First-principles data

| Crystal | Symmetry | Case | Functional | Remark | Result |
|---|---|---|---|---|---|
| lone aluminum atom on a free-standing one-layer 1T-PtSe2 membrane with one missing Se atom in the top face | - | - | HSE06+rVV10 on r2SCAN+rVV10 geometries | the same calculation in r2SCAN+rVV10 missed its lab check; may not be converged | binding energy (at its deepest site, against the free atom, positive if bound) 4.91 eV; energy relative to the free atom (at the transition state for passing through) -2.09 eV; energy relative to an adatom on the pristine sheet (at its deepest site) -3.09 eV; energy relative to an adatom on the pristine sheet (at the transition state for passing through) -0.26 eV |
| aluminum | Fm-3m, no. 225 | defect pair of interstitial oxygen and off-center fluorine substituting for aluminum, 108-site supercell | RPBE on rescaled r2SCAN geometries | not checked against measurements; takes r2SCAN's k-mesh correction, which is too large for this functional; may include binding to the vacancy beside F; the interaction reaches far, so further shells and periodic images may matter | binding energy (of the most stable configuration found, positive if they attract) 0.288 eV |
| one Mo atom on suspended single-layer 1H-MoSe2 with two vertically aligned Se vacancies, one per face | - | - | RPBE on r2SCAN+rVV10 geometries | the same calculation in r2SCAN+rVV10 missed its lab check | binding energy (at its deepest site, against the free atom, positive if bound) 3.42 eV; energy relative to the free atom (at the transition state for passing through) -1.63 eV; energy relative to an adatom on the pristine sheet (at its deepest site) -2.94 eV; energy relative to an adatom on the pristine sheet (at the transition state for passing through) -1.16 eV |
| one Ag atom on free-standing monolayer 1H-WS2 with O in place of one S of the upper face | - | - | rev-vdW-DF2 on r2SCAN+rVV10 geometries | the same calculation in r2SCAN+rVV10 missed its lab check | binding energy (at its deepest site, against the free atom, positive if bound) 0.58 eV; energy relative to the free atom (at the transition state for passing through) 6.66 eV; energy relative to an adatom on the pristine sheet (at its deepest site) 0.00 eV; energy relative to an adatom on the pristine sheet (at the transition state for passing through) 7.24 eV |
| one Al atom on free-standing pristine monolayer 1T-HfSe2 | - | - | r2SCAN+rVV10 | this method missed its lab check | binding energy (at its deepest site, against the free atom, positive if bound) 2.27 eV; energy relative to bulk Al (at its deepest site) 1.47 eV |
| single B atom on a pristine freestanding h-BN monolayer | - | - | r2SCAN+rVV10 | barely checked against measurements | binding energy (at its deepest site, against the free atom, positive if bound) 0.63 eV |
| one Mn atom on defect-free freestanding single-layer 1H-WSe2 | - | - | rev-vdW-DF2 on r2SCAN+rVV10 geometries | the same calculation in r2SCAN+rVV10 missed its lab check | binding energy (at its deepest site, against the free atom, positive if bound) 0.36 eV; energy relative to the free atom (at the transition state for passing through) 0.20 eV |
| nickel monosilicide | Pnma, no. 62 | Pt_Ni–Pt_Ni defect pair, MnP type structure, 96-site supercell, 3.41 Å apart, on lattice sites 3.34 Å apart, sharing 2 host neighbours | RPBE on rescaled r2SCAN geometries | not checked against measurements | binding energy (positive if they attract) 0.003 eV |
| Co adatom on free-standing 1H-MoTe2 monolayer with a Mo monovacancy | - | - | r2SCAN+rVV10 | this method missed its lab check | binding energy (at its deepest site, against the free atom, positive if bound) 6.68 eV; energy relative to bulk Co (at its deepest site) -1.79 eV; energy relative to an adatom on the pristine sheet (at its deepest site) -4.66 eV |
| one Hf atom on free-standing graphene with a N-substituted C monovacancy (3 N atoms replacing the rim atoms) | - | - | r2SCAN+rVV10 | this method missed its lab check | binding energy (at its deepest site, against the free atom, positive if bound) 6.67 eV; energy relative to the free atom (at the transition state for passing through) -4.79 eV; energy relative to bulk Hf (at its deepest site) 0.02 eV; energy relative to bulk Hf (at the transition state for passing through) 1.89 eV; energy relative to an adatom on the pristine sheet (at its deepest site) -5.03 eV; energy relative to an adatom on the pristine sheet (at the transition state for passing through) -3.15 eV |
| one Hf atom on defect-free freestanding single-layer GaSe | - | - | rev-vdW-DF2 on r2SCAN+rVV10 geometries | the same calculation in r2SCAN+rVV10 missed its lab check; a lower state that displaces an atom of the sheet isn't counted | binding energy (at its deepest site, against the free atom, positive if bound) 3.78 eV |
| single K atom on Se-deficient freestanding monolayer 1H-MoSe2, one Se atom removed from the top surface | - | - | HSE06+rVV10 on r2SCAN+rVV10 geometries | the same calculation in r2SCAN+rVV10 missed its lab check | binding energy (at its deepest site, against the free atom, positive if bound) 2.89 eV; energy relative to the free atom (at the transition state for passing through) 4.62 eV; energy relative to an adatom on the pristine sheet (at its deepest site) -1.31 eV; energy relative to an adatom on the pristine sheet (at the transition state for passing through) 6.20 eV |